Computed values

crystal	system	functional	result
second transition state in the aqueous cleavage of the Ge-Ge bond of Ge(OGeH3)2(GeH3)-GeH3 (a cluster model of germanium under its native oxide) by HF2⁻	3 further explicit waters, etchant at 1 mol/L, direct path with no adduct; at this point: Ge-F forms and H transfer	B3LYP-D4/C-PCM	Ge(central)–Ge(leaving) bond length 5.404 Å; absolute value of the imaginary frequency 132 cm^-1; incipient Ge–F bond length 2.467 Å; angle between the incoming and leaving groups at the reaction center 82 °
the first transition state in the aqueous oxidation of the Ge-Ge bond of Ge(OGeH3)2(GeH3)-GeH3 (a cluster model of germanium under its native oxide) by H2O2	3 further explicit waters, etchant at 1 mol/L, multistep oxidation; at this point: Ge-O forms and 2 H transfers	B3LYP-D4/C-PCM	Ge(central)–Ge(leaving) bond length 2.461 Å; absolute value of the imaginary frequency 774 cm^-1; incipient Ge–O bond length 2.164 Å; angle between the incoming and leaving groups at the reaction center 84 °